Crystal	Space group	System	Functional	Remark	Result
tetragonal In2Ga5N7	I-4m2, tetragonal	biaxially strained by -0.8% in the (001) plane	SevenNet-0+D3(BJ) (machine-learned potential)	-	strain energy 0.945 meV/atom; mean in-plane normal stress in the tension-positive convention -1.509 GPa
Sc3In2Ga3	P-6m2	-	LDA	-	unit cell dimension a 6.309 angstrom; cell length c 4.580 angstrom; ρ 6.035 g/cm³; nearest-neighbor distance averaged over all atoms 2.869 angstrom
orthorhombic Fe2CuNi5	Pmmm, orthorhombic	-	PBE	-	longest center-to-vertex distance in the Cu coordination polyhedron 2.562 angstrom
CoCu	P63/mmc	+0.5% biaxial strain in the (0001) plane	PBEsol	-	out-of-plane strain normal to (0001) -0.310 %
trigonal AlCu2InO4	P-3m1, trigonal	-	PBEsol	without LO-TO splitting	highest phonon wavenumber at q = 0 (without LO–TO splitting) 750 1/cm
cubic AuInCr4S8	F-43m, cubic	-	PBEsol	-	formation energy -0.64 eV atom⁻¹
tetragonal TaRhCo2	P4/mmm, tetragonal	biaxially strained by +0.75% in the (100) plane	PBEsol	-	cell length c 3.672 angstrom; ρ 13.24 g/cm³; nearest-neighbor distance averaged over all atoms 2.598 angstrom; min. Ta–1NN distance 2.598 angstrom; longest center-to-vertex distance in the Ta coordination polyhedron 2.619 angstrom; out-of-plane strain normal to (100) -0.715 %
tetragonal PtS	-	under biaxial strain of +1.5% in the (001) plane, other dimensions fixed	r2SCAN	-	frequency of the lowest Γ-point optical mode (negative values denote imaginary frequencies) 106.3 1/cm
WMoS4	P-6m2	-	SevenNet-l3i5+D3(BJ) (machine-learned potential)	-	formation energy -0.99 eV atom⁻¹
trigonal W2Re2SSe7	P3m1, trigonal	-	rev-vdW-DF2	-	computed E_gap 0.00 eV
SrPbNb2O6	I-42m	-	MACE-MPA-0 (machine-learned potential)	-	frequency of the lowest Γ-point optical mode (negative values denote imaginary frequencies) -43.50 1/cm
orthorhombic V5CrO9F3	Amm2, orthorhombic	-	PBE+U	-	volume 11.1 Å3/atom